Task: estimate the r²SCAN result for Mg2Ir5B2As (P4/mbm).
Answer: bulk modulus B$_{0}$ 231 GPa